r²SCAN gives orthorhombic La4Si7 [C2221] (remark: metallic, and in good metals electrons carry most of the heat) a B/G ratio of 1.74, a longitudinal elastic wave velocity (vl) of 5.27 km/s, a speed of sound (transverse waves) of 3.00 km/s, a Debye sound velocity vD of 3.34 km/s, a Debye temperature of 348 K and a κph,min of 0.77 W/(m·K).
r²SCAN predicts that cubic Pd2CuSn [Fm-3m] (remark: metallic, and in good metals electrons carry most of the heat) has a B/G ratio of 6.42, a longitudinal elastic wave velocity (vl) of 4.24 km/s, a speed of sound (transverse waves) of 1.52 km/s, a Debye sound velocity vD of 1.73 km/s, a Debye temperature of 207 K and a κph,min of 0.66 W/(m·K).
r²SCAN predicts that trigonal ScHfCu2Sn2 [P3m1] (remark: metallic, and in good metals electrons carry most of the heat) has a B/G ratio of 1.60, a longitudinal elastic wave velocity (vl) of 4.66 km/s, a speed of sound (transverse waves) of 2.72 km/s, a Debye sound velocity vD of 3.02 km/s, a Debye temperature of 338 K and a κph,min of 0.80 W/(m·K).
r²SCAN+U gives triclinic MnCrV4O12 [P1] a B/G ratio of 2.10, a longitudinal elastic wave velocity (vl) of 5.70 km/s, a speed of sound (transverse waves) of 3.08 km/s, a Debye sound velocity vD of 3.43 km/s, a Debye temperature of 430 K and a κph,min of 1.2 W/(m·K).